ThRhIn (P-62m) by DFT-PBEsol => volume 21.9 Å³/atom
BaSr3H4I4 (P4mm) by r2SCAN+rVV10 => volume 26.1 Å³/atom
AgZnVO4 (I-4) by DFT-r2SCAN => volume 15.0 Å³/atom
SrCa8P (P-3m1) by DFT-PBEsol => volume 40.1 Å³/atom
La2NiN2 (I4/mmm) by DFT-r2SCAN => volume 17.0 Å³/atom
Li2Pt3Be (P-3m1) by DFT-r2SCAN => volume 13.3 Å³/atom
Ni5ZnSe (P4/mmm) by DFT-r2SCAN => volume 12.0 Å³/atom
Na3SbS3 (P213) by DFT-r2SCAN => volume 23.2 Å³/atom